Calculated properties

| Crystal | System | Theory | Remark | Result |
|---|---|---|---|---|
| amorphous indium gallium oxide with an atomic In:Ga ratio of 1:5 | Ga atom (bonded to 4 O at 1.84 to 1.88 Å) (the lower in coupling of 2 such), pristine structure from quench run 8 | r2SCAN with semicore states | such values missed their lab check; a learned potential made the glass | ⁷¹Ga QCC (C_Q) -17.4 MHz |
| amorphous gallium zinc oxide with an atomic Ga:Zn ratio of 5:1 | Ga atom (bonded to 4 O at 1.84 to 1.87 Å), pristine structure from quench run 8 | LAK on r2SCAN geometries | such values missed their lab check; a learned potential made the glass | ⁷¹Ga QCC (C_Q) 16.2 MHz |
| amorphous Ga-Zn oxide (Ga:Zn = 1:2) | Ga atom (bonded to 4 O; 3.74 Å from the defect) at interstitial H (charge -1; as H on metal; nearest metals Zn at 1.7 Å, Ga at 1.8 Å, Ga at 2.7 Å, Zn at 2.8 Å and Zn at 3.0 Å) | r2SCAN | such values missed their lab check; a learned potential made the glass; usually not the lowest form at this charge; includes a lasting rearrangement of the glass; the sign means little, as η is near 1 | ⁷¹Ga QCC (C_Q) 14.3 MHz; quadrupolar asymmetry parameter ηQ 0.90 |
| amorphous indium gallium oxide with an atomic In:Ga ratio of 2:1 | Ga atom (bonded to 5 O at 1.87 to 2.14 Å), pristine structure from quench run 8 | LAK on r2SCAN geometries | such values missed their lab check; a learned potential made the glass | ⁷¹Ga QCC (C_Q) 15.5 MHz |